Calculated properties

## (11-20) ordered Cd0.5Zn0.5S surface in P3m1, 7.9 Å thick layer
DFT (PBEsol) results
ionization potential: 6.1 eV

## InGa2Al3Te6, Cd replacing Ga (CdGa) in a sheet, 1-in-6 replacement
DFT (PBEsol) results
remark: doubtful
work function: 4.7 eV